Simulation summary

crystal & system & theory & remark & areal density of Hf(film)–Ir(electrode) contacts [per nm²] & minimum distance between Hf in the film and Ir in the electrode [Å] & avg. contact length, film Hf to electrode Ir [Å] & areal density of Zr(film)–Ir(electrode) contacts [per nm²] & minimum distance between Zr in the film and Ir in the electrode [Å] & avg. contact length, film Zr to electrode Ir [Å] \\
\hline
short-circuited Ir/o-Hf$_{0.5}$Zr$_{0.5}$O$_2$/Ir heterostructure (polar Pca2_1 phase, all layers (111)-oriented) & 6 cation planes thick, ordered alloy, fcc Ir strained to fit the film, abrupt single-domain model, polarization counted from cubic fluorite, with 1/2 N added for each outermost cation at its top interface, polarized away from the top interface, at the interface that the polarization points away from & r2SCAN+rVV10 & not checked against measurements & 8.8 & 3.34 & 3.54 & 6.6 & 3.52 & 3.65 \\